A (103)-oriented surface of CuHgCdInS4 (I-4) was studied in r2SCAN+rVV10, where its surface energy equals 0.67 J/m².

Within r²SCAN, the (10-15) surface of MoTc2C2 (P63/mmc) is found to have a surface energy of 3.44 J/m².

Within r²SCAN, a (031)-oriented surface of ZnGaGeN3 (C2221) is found to have a surface energy of 2.09 J/m².

Within r2SCAN+rVV10, a (10-1)-oriented surface of NaGeNbO5 (Cc) is found to have a surface energy of 1.27 J/m².